Computed values

| compound | symmetry | functional | result | measured |
|---|---|---|---|---|
| calcium nitride fluoride | R-3m, rhombohedral | AFQMC on cohesion (with the RPA's size correction) | AFQMC atomization energy per atom 4.50 eV per atom; relative correlation contribution to the cohesive energy 37 % | - |
| Pb4Fe3O8Cl | P4/mmm, tetragonal | r²SCAN+U | magnetic moment per atom 0.0 μ_B/atom | - |
| BeHBO3 | Cc | HSE06 | computed min. direct gap 8.78 eV | - |
| Sr2ClF3 | P-3m1, trigonal | r²SCAN | mass per unit volume 4.24 g/cm^3; energy relative to competing phases 63 meV per atom | - |
| CaAuSb | P6_3mc, hexagonal | PBEsol | computed bandgap 0.0 eV | - |
| ZrV2H6 | I4_1md, tetragonal | r²SCAN | mass per unit volume 5.30 g/cm^3; energy relative to competing phases 61 meV per atom; atomisation energy per atom 3.57 eV per atom; Fermi-level density of states 0.26 per eV per atom | - |
| MnWCl5 | C2221 | r²SCAN+U | mass per unit volume 3.59 g/cm^3; energy relative to competing phases 78 meV per atom | - |
| monoclinic MoO2 | P21/c | r²SCAN+rVV10 | E_f -2.2 eV per atom | formation enthalpy = -2.022 eV/atom |
| CsTiCl3 | P63/mmc | r²SCAN | computed bandgap 0.9 eV | - |
| Zr3B4 | Immm, orthorhombic | r²SCAN | shear modulus G 169 GPa; Young's modulus E 394 GPa | - |
| MgMnN2 | I41/amd | r²SCAN | mass per unit volume 4.85 g/cm^3; atomisation energy per atom 4.35 eV per atom; Fermi-level density of states 0.088 per eV per atom | - |
| (N2S3)(HSO4) | P-1, triclinic | r²SCAN+D4 | computed bandgap 1.5 eV | - |